First-principles data

crystal & case & functional & remark & result \\
\hline
a-SiO$_2$ surface terminated by 4.1 Si-CH$_3$ nm⁻² & reaction Hf(MeCp)2Me(OMe) → Hf(MeCp)2(OMe)* + Me* (opening one of the surface's Si-O bonds; Hf(MeCp)2Me(OMe) = methoxo(methyl)bis(methylcyclopentadienyl)hafnium), A = 1.45 nm², P = 10 Pa & transition-state theory on optB88-vdW//r²SCAN+rVV10 & r2SCAN+rVV10 missed its lab check on sticking probabilities; a lower path may exist; may include the release of crowding strain; one patch of a glass that a learned potential made; the slab may have a lower form & Arrhenius activation energy of the reaction from the adsorbed state (250 °C) 2.08 eV; log10 of the rate constant of the reaction from the adsorbed state in s⁻¹ (250 °C) -9.5; log10 of the reverse rate constant in s⁻¹ (250 °C) -11.5; log10 of the reaction probability per collision (250 °C) -19.6 \\
amorphous InGaZnO4 of low density (5.24 g/cm³) & Ga atom (bonded to 4 O; 3.60 Å from the defect) at interstitial H (charge -1; as H on metal; nearest metals Zn at 1.7 Å, Zn at 1.8 Å, Zn at 2.9 Å, In at 3.0 Å and Ga at 3.6 Å) & LAK on r²SCAN geometries & such values missed their lab check; a learned potential made the glass; usually not the lowest form at this charge; includes a lasting rearrangement of the glass & quadrupole coupling C_Q of ⁷¹Ga 7.0 MHz \\